Simulation summary

Co2Cu2Al (#139), (001) facet, 14.2 Å film
functional: DFT (LDA)
net spin moment: 0.2 μ_B/atom

RuSn (#65)
functional: DFT (r2SCAN)
net spin moment: 0.4 μ_B/atom

FeRh4Si2 (#166), (10-11) facet, 10.4 Å film
functional: vdW-DF-C09
net spin moment: 0.6 μ_B/atom

Pt2Ni3 (Pm)
functional: DFT (PBEsol)
net spin moment: 0.5 μ_B/atom

Pt2NiAg, (11-20)-oriented film, about 8 Å thick
functional: DFT (r2SCAN)
net spin moment: 0.4 μ_B/atom

Sc4MnAl3 (#123)
functional: DFT (PBEsol)
net spin moment: 0.1 μ_B/atom

CsCo2S2 (#139), (100) facet, 3.7 Å film
functional: vdW-DF-cx+SOC
net spin moment: 0.2 μ_B/atom

ZrTiSi, (001)-oriented film, about 7 Å thick (on the ordered crystal's own axes), with V for the outermost Zr
functional: MS-PBEl
remark: doubtful
net spin moment: 0.2 μ_B/atom

Fe3Pd2Ni2 (#2)
functional: hybrid DFT (HSE06)
remark: doubtful: the cells may be in different spin or electronic states, so their differences needn't come from the stated change
net spin moment: 1.6 μ_B/atom

WCo (#166), (11-20) facet, 8.0 Å film
functional: hybrid DFT (HSE06)
net spin moment: 0.9 μ_B/atom

manganese gallate (MnGa2O4) (#12), (010) facet, 6.0 Å film
functional: DFT (r2SCAN)
remark: not the ground state
net spin moment: 0.7 μ_B/atom

YMnSiN, (100)-oriented film, about 7 Å thick (on the ordered crystal's own axes), with Fe for the outermost Mn
functional: HISS
net spin moment: 0.5 μ_B/atom

MgFeIr2 (#225), (110) facet, 8.5 Å film
functional: DFT (r2SCAN)
net spin moment: 1.0 μ_B/atom

Ca2VO4 (#55)
functional: LDA+U
net spin moment: 0.1 μ_B/atom

LuFe2Si2 (#139), (100) facet, 3.9 Å film
functional: hybrid DFT (HSE06)
net spin moment: 1.0 μ_B/atom

YFe2BSi (#107), (100) facet, 3.7 Å film
functional: hybrid DFT (HSE06)
net spin moment: 1.0 μ_B/atom